Calculated properties

Formula	Symmetry	System	Theory	Remark	Result
β-Ga2O3 (C2/m) with Nb on 2.5% of the Ga sites (9.5×10²⁰ cm⁻³)	-	periodic array of neutral dopants, site beside 6 O, at the undoped r2SCAN lattice, site symmetry m, no spin-orbit coupling	LAK on r2SCAN geometries	not checked against measurements; dopant states pin the Fermi level, so the carrier count is an estimate	band velocity relative to the undoped band's (corrected for the array's band folding, conduction band, at the level that 0.5 electrons per dopant would reach) 0.98; spectral weight kept by the unfolded band (conduction band, at the level that 0.5 electrons per dopant would reach) 97 %; share of the band on Nb (conduction band, at the level that 0.5 electrons per dopant would reach) 1.0 %; share of the band on the replaced atom before doping (conduction band, at the level that 0.5 electrons per dopant would reach) 1.4 %
pair of neutral Cu and Ge atoms in vacuum	-	lowest electronic state found, relative to the separate atoms	scalar-relativistic r2SCAN	not checked against measurements	interaction energy (1.2 Å apart) 34.44 eV; interaction energy (1.3 Å apart) 20.61 eV; interaction energy (1.4 Å apart) 12.06 eV; interaction energy (1.5 Å apart) 6.587 eV; interaction energy (1.6 Å apart) 2.978 eV; interaction energy (1.8 Å apart) -0.763 eV
amorphous-phase Ga2O3	-	O atom (bonded to 3 Ga; 3.37 Å from the defect) at an O vacancy (charge +2; the missing O was bonded to 3 Ga; nearest metals Ga at 2.6 Å, Ga at 2.8 Å, Ga at 2.8 Å, Ga at 3.0 Å and Ga at 3.2 Å)	r2SCAN meta-GGA	not checked against measurements; a learned potential made the glass; without the cell's charged background, about 0.2 eV higher per unit of positive charge; with the core hole its sign may differ	initial-state O 1s binding-energy shift (relative to its element's mean in the defect-free film) -0.51 eV; initial-state O 1s binding-energy shift (relative to the same atom without the defect) 0.12 eV
bimolecular oxidative-addition reaction between RhH(CO)3(g) and SiH2Cl2(g) producing RhH2(SiHCl2)(CO)3(g)	-	-	collision-limit rate theory on ωB97M-V//ωB97X-D3(BJ)	this method missed its lab check on rates; no saddle was found, and the real rate may be far lower; may be far slower at low pressure	log10 of an upper bound on the reaction probability per collision (400 °C, high-pressure limit) -0.2
the reaction AlH(CH3)2* → AlH(CH3)* + CH3* on Al/Ni-terminated NiAl(110) precovered with 8.5 CO per nm²	-	0.94 nm² cell	optB88-vdW//rev-vdW-DF2	the same calculation in rev-vdW-DF2 missed its lab check on clean surfaces' barriers	activation barrier from the adsorbed reactant 0.57 eV
gas-phase dissociation Ta(NEt2) → Ta + NEt2	-	-	PBE0-D3(BJ)//ωB97X-D3(BJ)	not checked against measurements; an atom's spin-orbit lowering may be too small	bond dissociation energy at 0 K 3.53 eV
the gas-phase dissociative electron attachment e⁻ + Co(PF3)3 → Co(PF3)2 + PF3⁻	-	-	PBE0-D3(BJ)//ωB97X-D3(BJ)	not checked against measurements; the double hybrid and the other functionals disagree	thermochemical threshold energy at 0 K 1.82 eV
amorphous phase of In-Ga-Zn-O with 2:3:1 cation stoichiometry	-	In atom (bonded to 5 O; 2.84 Å from the defect) at an O vacancy (charge +2; the missing O was bonded to 1 In, 1 Ga and 1 Zn; nearest metals In at 2.8 Å, Zn at 2.9 Å, Ga at 3.1 Å, In at 3.3 Å and Ga at 3.5 Å)	r2SCAN meta-GGA	such values missed their lab check, which had only other elements; a learned potential made the glass; includes a lasting rearrangement of the glass	quadrupole coupling C_Q of ¹¹⁵In 464 MHz; field-gradient asymmetry η 0.58
adlayer of dmpd on Ru(0001)	-	1.59 nm² cell, dmpd: 2,4-dimethylpentadienyl	RPBE//rev-vdW-DF2	not checked against measurements; lies above a mixture of thinner and denser layers in rev-vdW-DF2	mean formation energy per adsorbate (3.1 per nm², against CH4(g) and H2(g)) 8.45 eV
bare W(110) surface	-	reaction Mo(PhEt)2 → C16H19Mo* + H* (by C-H scission; Mo(PhEt)2 = bis(ethylbenzene)molybdenum) at a full inhibitor layer of bis(dimethylamino)dimethylsilane (bound by SiMe2(NMe2)2 → SiC4H12N* + C2H6N*; 1.3 per nm²), less one molecule per cell,, 1.48 nm² cell, gas at 10 Pa	transition-state theory on optB88-vdW//r2SCAN+rVV10	not checked against measurements; a structure isn't fully relaxed; with estimated vibrations	log10 of the reaction probability per collision (250 °C) 0.0
the gas-phase reaction NbF5(NMe3) → NbF5 + NMe3	-	-	ωB97M-V//PBE0-D3(BJ)	not checked against measurements	bond dissociation enthalpy at 298 K 127.3 kJ/mol; Gibbs energy of reaction at 298 K and 1 bar 79 kJ/mol; Gibbs energy of reaction at 500 K and 1 bar 47 kJ/mol; Gibbs energy of reaction at 700 K and 1 bar 15 kJ/mol
wurtzite GaN	P63mc	Ca on Ga's site, in its lowest form at each charge	DD-r2SCAN	not checked against measurements	relaxation volume (charge 0) 11.3 Å³; slope of the formation energy with tensile biaxial strain in the (001) plane (charge 0) -253 meV/%; slope of the formation energy with tensile strain under uniaxial stress along [100] (charge 0, minimum over orientations) -87 meV/%; slope of the formation energy with tensile strain under uniaxial stress along [100] (charge 0, maximum over orientations) -84 meV/%
AlMe2Cl adsorbed on bare θ-TaN(0001), ending in Ta	-	coverage 1.12 per nm², intact	RPA@PBEsol//r2SCAN+rVV10	not checked against measurements; counts from the monomer, though the vapour can be largely dimers; the surface is metastable, as it has a lower form; at best metastable, as a reacted form is lower in r2SCAN+rVV10	adsorption energy (negative if bound) -2.00 eV
CH3 adsorbed on the Rh(111) surface precovered with 4.0 × 10^14 CHC/cm²	-	1.01 nm² cell	r2SCAN+rVV10//rev-vdW-DF2	the same calculation in rev-vdW-DF2 missed its lab check on clean surfaces; the surface itself rearranges; the layer rearranges into a lower form than its reference; the slab's lower magnetic state isn't used	adsorption energy (negative if bound) -1.91 eV; change in adsorption energy from the clean surface (positive if weaker) 0.23 eV
reaction cyclo[CH2CH2CH2CH2CH]* → cyclo[CH2CH2CH2CHCH]* + H* on Ni/Si-terminated NiSi(010) (axes b < a < c)	-	-	optB88-vdW//rev-vdW-DF2	not checked against measurements	reaction energy (each species adsorbed separately) -0.44 eV
saturated AlN(10-10) with one Al–NH2 bond per topmost Al and one N–H bond per topmost N	-	band of the N-H stretch of weakly hydrogen-bonded NH bonded to three Al (6 modes per cell), 0.9 nm² cell	rev-vdW-DF2	-	mean length of the stretching bonds 1.040 Å
the reaction Mo(HF)NF3* → MoNF3* + HF* on Mo/N-terminated β-Mo2N(001)	-	-	rev-vdW-DF2	this method puts whole depositions too far uphill	reaction energy (each species adsorbed separately) -0.06 eV
amorphous InGaO_x (In/Ga = 1/1)	-	Ga atom (neighbours O at 1.82, 1.83 and 1.90 Å; H at 1.62 Å; nearest metal Ga at 3.15 Å; 1.62 Å from the defect) at an O vacancy holding one H (charge +1; as H on metal; the missing O was bonded to 1 In and 2 Ga; nearest metals Ga at 1.7 Å, In at 2.2 Å, Ga at 2.8 Å, In at 3.4 Å and Ga at 3.6 Å)	r2SCAN meta-GGA	such values missed their lab check; a learned potential made the glass; includes a lasting rearrangement of the glass	quadrupole coupling C_Q of ⁷¹Ga 17.0 MHz; field-gradient asymmetry η 0.65
EtOH adsorbed on bare CoSi2(111), ending in a Si-Co-Si trilayer	-	coverage 0.91 per nm², intact	r2SCAN+rVV10	not checked against measurements	adsorption energy (negative if bound) -0.88 eV
bare Mo(110) surface	-	reaction AlEt3 → AlEt2* + Et* (AlEt3 = triethylaluminium) at a full inhibitor layer of (dimethylamino)trimethylsilane (bound by SiMe3(NMe2) → SiC5H14N* + ½ H2; 2.0 per nm²), less one molecule per cell,, 1.54 nm² cell, gas at 10 Pa	transition-state theory on r2SCAN+rVV10	not checked against measurements; with estimated vibrations	log10 of the prefactor of the reaction from the adsorbed state in s⁻¹ (250 °C) 13.0; log10 of the rate constant of the reaction from the adsorbed state in s⁻¹ (250 °C) 9.6
amorphous GaZnO_x (Ga/Zn = 1/2)	-	O atom (bonded to 1 Ga and 2 Zn; 2.89 Å from the defect) at an O vacancy (charge +2; the missing O was bonded to 1 Ga and 2 Zn; nearest metals Zn at 2.5 Å, Zn at 2.5 Å, Ga at 2.9 Å, Ga at 3.1 Å and Ga at 3.4 Å)	r2SCAN meta-GGA	such values missed their lab check; a learned potential made the glass; includes a lasting rearrangement of the glass; the sign means little, as η is near 1	quadrupole coupling C_Q of ¹⁷O 3.15 MHz; field-gradient asymmetry η 0.99
gaseous Mg(NEtMe)(OH)	-	name: (ethylmethylamido)(hydroxo)magnesium	ωB97M-V//ωB97X-D3(BJ)	not checked against measurements	vertical ionization energy 7.46 eV; adiabatic ionization energy 7.22 eV; adiabatic electron affinity 0.22 eV; anion vertical detachment energy 0.82 eV
bare Cu(111) surface	-	HfCl4 adsorbed on a full inhibitor layer of trichloro(propyl)silane (bound by Si(nPr)Cl3 → SiC3H7Cl2* + Cl*; 2.0 per nm²), less one molecule per cell,, 1.48 nm² cell	r2SCAN+rVV10	-	shortest distance from the molecule's Cl to the surface's Cu 2.41 Å; shortest distance from the molecule's Hf to the surface's Cu 2.92 Å; shortest distance from the molecule's Hf to an inhibitor's Cl 2.47 Å; height of the precursor's Hf above the undisturbed layer's top heavy atom -1.6 Å; net Bader charge of the adsorbed molecule -0.09 e
low-density amorphous InGaZnO4 (5.53 g/cm³)	-	O atom (bonded to 3 In and 1 Zn; 3.54 Å from the defect) at interstitial H (charge -1; as a hydroxyl; nearest metals Zn at 2.4 Å, Zn at 2.5 Å, Zn at 2.6 Å, In at 3.3 Å and Ga at 3.4 Å)	r2SCAN meta-GGA	such values missed their lab check; a learned potential made the glass; it may ionize in a larger cell; metals trap two of the electrons, and in HSE06 such forms are almost never as stable as charge +1; includes a lasting rearrangement of the glass	quadrupole coupling C_Q of ¹⁷O 2.87 MHz; field-gradient asymmetry η 0.66
bare (001) surface of C54-TiSi2	-	C atom (bonded to H and 2 C, and to Si of the surface) of intact adsorbed pyrrole, coverage 0.64 per nm²	RPBE ΔSCF on r2SCAN+rVV10 geometries	its lab check passed, but had no case like this; the thin slab distorts; the surface is metastable, as it has a lower form	core-level C 1s binding energy (from the Fermi level, calibrated to one measured line) 284.60 eV
rhombohedral BaTiO3	R3m	Cr on Ba's site	r2SCAN meta-GGA	-	distance from the Cr atom to its nearest neighbour, O (charge +4) 1.54 Å; displacement of the Cr atom from the lattice site (charge +4) 1.25 Å; distance from the Cr atom to its nearest neighbour, O (charge +3) 1.54 Å; displacement of the Cr atom from the lattice site (charge +3) 1.20 Å; distance from the Cr atom to its nearest neighbour, O (charge +1) 1.85 Å; displacement of the Cr atom from the lattice site (charge +1) 1.01 Å
gaseous BF(OH2)	-	name: aquafluoroboron	ωB97M-V//ωB97X-D3(BJ)	not checked against measurements; the neutral has a lower form	vertical ionization energy 10.51 eV; adiabatic ionization energy 8.08 eV; adiabatic electron affinity (the anion is in loosely held pieces) 2.28 eV
free-standing (10-10) film of 2 cation layers cut from hexagonal (P-3m1) La2O3	-	indexed on a 3.9 × 3.9 × 6.1 Å cell, bare	one-shot HSE06 on r2SCAN+rVV10 orbitals and geometries	not checked against measurements; it may have no barrier to the lower form; only metastable; the k-mesh can miss a band edge	electron affinity (from the bulk band edge, mean of both faces) 1.20 eV
Gd-doped wurtzite GaN with Gd on 41.7% of cation sites	-	stress-free, one quasi-random Ga28Gd20N48 cell	r2SCAN+rVV10	-	volume per cation site 28.08 Å³; c/a ratio 1.558; mean internal parameter u 0.3893
amorphous phase of In-Ga-Zn-O with 3:1:1 cation stoichiometry	-	In atom (neighbours O at 2.11, 2.15, 2.18 and 2.19 Å; nearest metal Zn at 2.96 Å; 2.11 Å from the defect) at an O vacancy holding one H (charge 0; as H on metal; the missing O was bonded to 3 In; nearest metals In at 1.9 Å, In at 2.1 Å, In at 2.5 Å, Zn at 2.6 Å and In at 3.6 Å)	HSE06 on r2SCAN geometries	a learned potential made the glass; this form is never the stable one in HSE06	net s spin on the atom (in its PAW sphere) 0.065 electrons; net p spin on the atom (in its PAW sphere) 0.064 electrons; net d spin on the atom (in its PAW sphere) 0.009 electrons
gas-phase dissociation MoCp(allyl)(CO)2 → MoCp(allyl)(CO) + CO	-	-	PBE0-D3(BJ)//ωB97X-D3(BJ)	not checked against measurements; a ground state's spin is unsure	bond dissociation energy at 0 K 2.26 eV
gas-phase dissociative ionization e⁻ + AlH2(SiMe3) → AlH2 + SiMe3⁺ + 2 e⁻	-	-	PBE0-D3(BJ)//ωB97X-D3(BJ)	not checked against measurements	thermochemical threshold energy at 0 K 9.03 eV